First-principles data

Q: What does HSE06@PBE give for a sheet of monoclinic ordered WTe1.5S0.5 (Cm) (2L) (remark: doubtful)?
A: The ionization energy is 4.84 eV.

Task: estimate the DFT-HSE06 result for Pb substituting for In in a sheet of InGaSSe (1 in 9) (remark: doubtful).
Answer: ionization energy 5.19 eV